DFT results

We ran PBE+D3(BJ) on BiAlO3 (R-3) ((0001) plane strained biaxially by -1.2%) (remark: doubtful: the reference from which the result counts may be unsound) and found that its perpendicular strain ε_⊥ along the (0001) normal is 0.921 %. We ran DFT-PBE on NiCo2Fe (P4/mmm) and found that its electronic DOS in a window of about ±0.2 eV centered on the Fermi energy is 0.908 states/eV per atom, its average v_F is 3.338 10⁵ m/s, its spin polarization near the Fermi level is -55.96 % and its max. atomic spin moment m_s is 2.639 μ_B.